CaAgW₂O₈ (P1̄) / r²SCAN / elastic modulus c24 10.5 GPa / elastic modulus c25 -14.9 GPa / elastic modulus c26 -3.0 GPa / elastic modulus c34 12.3 GPa / elastic modulus c35 0.0 GPa / elastic modulus c36 -6.3 GPa